Calculated properties

crystal	symmetry	case	theory	remark	result
HfSe2	P6_3/mmc	-	optB88-vdW	without LO-TO splitting	maximum zone-center phonon frequency (no LO-TO splitting) 226 cm^-1
cubic perovskite TlGeI3	-	-	DFT-PBEsol	without LO-TO splitting	maximum zone-center phonon frequency (no LO-TO splitting) 93 cm^-1
Sr3Co4Sb4	Fmm2	-	DFT-PBE	-	net magnetization 0.00 Bohr magnetons per atom
ordered CdSe0.5Te0.5	P-4m2	+1% biaxial strain in the (001) plane	DFT-r2SCAN	-	theoretical bandgap 1.00 eV
GaNbS4	P2/m	-	PBE+D3(BJ)	-	formation enthalpy -0.76 eV per atom
ordered Ga0.5Al0.5As	P3m1	-	HSEsol	-	theoretical bandgap 1.47 eV
TiNbAl6	Cmmm	-	optB88-vdW	-	formation enthalpy -0.41 eV per atom
Hf4Nb2CN5	P-3m1	-	DFT (LDA)	-	average DOS within approximately ±0.4 eV of the Fermi level 0.246 states/eV per atom
PtNiSi2	Pmn21	+1.5% uniaxial strain along [010]	PET-OMAD-S (machine-learned potential)	-	V/N 13.5 Å³ per atom
RuPt	P4/mmm	+1.6% biaxial strain in the (001) plane	rSCAN	-	average DOS within approximately ±0.2 eV of the Fermi level 1.358 states/eV per atom; average Fermi velocity 4.780 10⁵ m/s
ordered Mg0.2Cd0.2Zn0.6Te	R3m	-	MACE-MPA-0+D3(BJ) (machine-learned potential)	-	lowest zone-centre optic mode frequency (negative when imaginary) 22.02 cm^-1
IrO2	P42/mnm	+0.75% biaxial strain in the (001) plane	MACE-MPA-0 (machine-learned potential)	-	lowest zone-centre optic mode frequency (negative when imaginary) 133.0 cm^-1